Within r2SCAN+rVV10, a free-standing (0001) film of 8 cation layers cut from layered hexagonal (P63/mmc) ZnO (indexed on a 3.4 × 3.4 × 4.4 Å cell, bare) (remark: not checked against measurements) is found to have a mean metal–ligand bond distance ⟨d⟩ in metal layer 1 numbered from the surface and averaged over the two faces of 2.002 angstrom, a mean metal–ligand bond distance ⟨d⟩ in metal layer 2 numbered from the surface and averaged over the two faces of 2.027 angstrom, a mean metal–ligand bond distance ⟨d⟩ in metal layer 3 numbered from the surface and averaged over the two faces of 2.027 angstrom and a mean metal–ligand bond distance ⟨d⟩ in metal layer 4 numbered from the surface and averaged over the two faces of 2.027 angstrom.